1. α-TeO2 (P41212), interstitial Cl: r2SCAN distance between Cl and its nearest neighbor O in the +1 charge state 1.73 Å, distance between Cl and its nearest neighbor O in the -1 charge state 2.54 Å
2. α-Al₂O₃ (R-3c, rhombohedral), Cl interstitial (Clᵢ): HSE06 (remark: this charge state isn't settled) distance between Cl and its nearest neighbor O in the +5 charge state 1.50 Å, distance between Cl and its nearest neighbor O in the +3 charge state 1.74 Å
3. ferroelectric TaLiO₃, Cl interstitial (Clᵢ): r2SCAN distance between Cl and its nearest neighbor O in the +5 charge state 1.59 Å, distance between Cl and its nearest neighbor Li in the -1 charge state 2.12 Å
4. ordered inverse spinel SnZn₂O₄ (P4₁22, tetragonal), Cl interstitial (Clᵢ): r2SCAN distance between Cl and its nearest neighbor O in the +1 charge state 1.71 Å, distance between Cl and its nearest neighbor Zn in the -1 charge state 2.23 Å
5. WO₃ (P2₁/c, monoclinic), Cl interstitial (Clᵢ): DD-RSH-CAM distance between Cl and its nearest neighbor O in the +3 charge state 1.56 Å, distance between Cl and its nearest neighbor O in the +1 charge state 1.64 Å, distance between Cl and its nearest neighbor W in the -1 charge state 2.37 Å
6. ZrO₂ (P4₂/nmc, tetragonal), Cl interstitial (Clᵢ): r2SCAN (remark: this charge state isn't settled) distance between Cl and its nearest neighbor O in the +5 charge state 1.52 Å, distance between Cl and its nearest neighbor O in the +3 charge state 1.70 Å, distance between Cl and its nearest neighbor Zr in the -1 charge state 2.45 Å
7. ferroelectric LiNbO3 (R3c), interstitial Cl: r2SCAN (remark: the guest may have taken a host atom's site; this charge state isn't settled) distance between Cl and its nearest neighbor O in the +5 charge state 1.51 Å
8. B-Ta₂O₅, Cl interstitial (Clᵢ): r2SCAN (remark: this charge state isn't settled) distance between Cl and its nearest neighbor O in the +5 charge state 1.52 Å, distance between Cl and its nearest neighbor O in the +3 charge state 1.62 Å